Computed values

*CH3CH2CH2 → *CH3CH2CH + *H over Ir(100) by harmonic transition-state theory on optB88-vdW//rev-vdW-DF2 (remark: the same calculation in rev-vdW-DF2 missed its lab check on barriers) → log10 k_f(200 °C) in s⁻¹ 11.9, log10 k_f(300 °C) in s⁻¹ 12.1, log10 k_f(400 °C) in s⁻¹ 12.2, log10 of the reverse reaction rate per site in s⁻¹ at unit coverages and 300 °C 7.6
MgAl2O4 spinel in Fd-3m, C on O's site by DD-RSH-CAM (remark: this charge state isn't settled) → nearest-neighbor C-O distance (charge state +6) 1.26 Å, C displacement from the ideal lattice site, charge state +6 2.56 Å
gallium monoarsenide in F-43m, cubic, Se on As's site at the As core of the Lomer edge dislocation, Burgers vector 1/2⟨110⟩, line along ⟨110⟩, glide plane (001), core structure: 5/7 ring, one defect per 16.0 Å of line by dielectric-dependent r²SCAN hybrid on r²SCAN geometries (remark: the same calculation in r2SCAN missed its lab check in Si; may be much too strong, as the cell's other dislocations add to the shear; includes the potential of a charged line, which depends on the cell; the crystal between the cell's cores is strongly sheared) → defect–dislocation interaction energy at defect charge q = +1, with attraction counted as positive 0.04 eV
hexagonal La2O3(0001) hydroxylated to 10.0 OH groups/nm², surface O atom (bonded to H and La, and to Al of the adsorbate; 1.1 Å above the adsorbate-free surface's top heavy atom) beside the adsorbed product of the step O-H* + O-AlMe(OiPr)* → (O)2Al(OiPr)* + CH4 (earlier: AlMe2(OiPr) monomer binds at O-H and loses Me as CH4), adsorption density 0.83 nm⁻² by r²SCAN ΔSCF on r²SCAN+rVV10 geometries (remark: its lab check passed, but had no case like this; one of several forms of this termination; the surface is metastable, as it has a lower form; the substrate's O line converged slowly; the product may have lower forms; a little less sure, as it converged slowly) → O 1s CLS relative to the substrate component 3.55 eV, screening component of the substrate-referenced oxygen 1s binding-energy shift 2.03 eV